At the ωB97M-V/C-PCM//B3LYP-D4 level, the aqueous cleavage of the Si-O bond of Si(OH)3-OB(OH)3⁻ (a cluster model of borosilicate glass) by HF with H3O⁺ (3 extra explicit H2O, [preassociated etchant] = 1 M, associative mechanism) (remark: this method missed its lab check) shows a free energy of the pre-reaction complex with respect to the isolated reactants at 25 °C of -64.3 kJ/mol, a ΔG of TS1 for Si-F bond formation at 25 °C with respect to the separate reactants of -10.2 kJ/mol, a G_rel of the 1st intermediate (adduct, T = 25 °C, referenced to separated reactants) of -22.2 kJ/mol, a G_rel of intermediate 2 (adduct, 25 °C, reference: reactants at infinite separation) of -39.6 kJ/mol, a free energy of the third activated complex (H transfer) relative to the sum of the individual reactant free energies at 25 °C of -33.5 kJ/mol and a Gibbs free energy of the third intermediate (adduct) relative to the separated reactants at 25 °C of -32.8 kJ/mol. According to r2SCAN-D4//ωB97X-D3(BJ), the BiBr2 + Br channel of gas-phase BiBr3 dissociation (remark: not checked against measurements) has a BDE(0 K) of 2.62 eV. According to harmonic transition-state theory on rev-vdW-DF2, the Ru(OH)F4 + H → RuF4 + H2O reaction with all species adsorbed on Ru(0001) (remark: this method missed its lab check on barriers; the saddle is only one stage's, and another may be higher; DFT didn't follow the whole path) has a log₁₀(k_1/s⁻¹), forward step, per site with θ = 1 for each adsorbed reactant, T = 200 °C of 1.4, a log₁₀(k_1/s⁻¹), forward step, per site with θ = 1 for each adsorbed reactant, T = 300 °C of 3.6, a log₁₀(k_1/s⁻¹), forward step, per site with θ = 1 for each adsorbed reactant, T = 400 °C of 5.1 and a log10 of the reverse reaction rate per site in s⁻¹ at unit coverages and 300 °C of 5.5. According to r2SCAN meta-GGA, an In atom (with a share of the trapped electrons; neighbours O at 2.09, 2.21, 2.28 and 2.36 Å; nearest metal Zn at 2.52 Å; 2.92 Å from the defect) at interstitial H (charge -1; as a hydroxyl; nearest metals Zn at 2.6 Å, Ga at 2.7 Å, In at 2.7 Å, Zn at 2.8 Å and Ga at 2.8 Å) in InGaZnO4 (amorphous) (remark: such values missed their lab check, which had only other elements; a learned potential made the glass; metals trap two of the electrons, and in HSE06 such forms are almost never as stable as charge +1) has a ¹¹⁵In NQCC (C_Q) of -355 MHz and an EFG asymmetry parameter η of 0.36.